We ran PET-OMat-S (machine-learned potential) on CaPtIn2 [Cmcm, No. 63] and found that its E_f is -0.69 eV/atom.

When CdInNO [Pmc2_1, No. 26] is calculated with PBEsol+U+D4 (remark: without LO-TO splitting), the highest Γ-point phonon frequency is 593 cm-1.

We ran hybrid DFT (HSE06) on CsHBrI [Pm, No. 6] and found that its calculated energy gap is 4.81 eV.

We ran DFT (r2SCAN) on ordered Na0.5Li0.5VS2 [P-3m1, No. 164] and found that its calculated energy gap is 0.48 eV.

We ran optB86b-vdW on ordered ScTiSi0.5Ge0.5 [Imma, No. 74] and found that its E_f is -0.73 eV/atom.

When NiSn4 [I4/mmm, No. 139] is calculated with DFT (PBEsol) (remark: without LO-TO splitting), the highest Γ-point phonon frequency is 175 cm-1.

When Ba2LaTaO6 [C2/m, No. 12] (ε_biax = -2% in the (001) plane) is calculated with MGGAC, the calculated energy gap is 4.23 eV.

When Zn2SO [Pmc2_1, No. 26] is calculated with DFT (r2SCAN), the theoretical density is 4.856 g cm⁻³, the average nearest-neighbor distance is 2.070 Å, the avg. distance from O to its 4 NNs is 2.007 Å and the avg. distance from S to its 4 NNs is 2.312 Å.

When Pt3Au6ZnHg2 [Cmm2, No. 35] is calculated with rev-vdW-DF2, the electronic DOS in a window of about ±0.4 eV centered on the Fermi energy is 0.323 states/eV per atom.

We ran AM05 on Pb2H2O2ClBr [P3m1] and found that its average volume per atom is 19.4 Å³/atom.

When Cu3In2ScO6 [C2/m] is calculated with hybrid DFT (HSE06), the calculated minimum direct band gap is 2.417 eV.

We ran SOGGA on ordered PbSi0.5Ge1.5 [Cm, No. 8] and found that its calculated energy gap is 0.00 eV.

We ran optB88-vdW on ZrWN [Imma, No. 74] (fixed TiWN cell) and found that its electronic DOS in a window of about ±0.2 eV centered on the Fermi energy is 0.375 states/eV per atom.

We ran PET-OMat-S (machine-learned potential) on GaGe2P [I-42d, No. 122] and found that its bulk modulus K is 59 GPa.

When ordered In0.5Al0.5N [R-3m, No. 166] (ε_biax = +2.4% in the (0001) plane) is calculated with DFT (PBEsol) (remark: without LO-TO splitting), the highest Γ-point phonon frequency is 577 cm-1.

When Hf2TiS6 [P-3m1, No. 164] (ε_biax = -2% in the (0001) plane) is calculated with rVV10, the E(ε) − E(0) is 9.119 meV per atom and the direction-averaged in-plane stress σ_ip (positive for tension) is -3.479 GPa.